Computed values

compound  space group  functional  result
Rb2Ba2OTe2  I4/mmm  DFT-r2SCAN  calculated electronic band gap 2.85 eV
HfZr2C  R-3m  DFT-r2SCAN  calculated density 8.45 g/cm^3; energy above the lowest-energy combination of other phases 30 meV per atom; E_coh 6.88 eV atom⁻¹; electronic density of states at the Fermi level N(E_F) 0.51 per eV per atom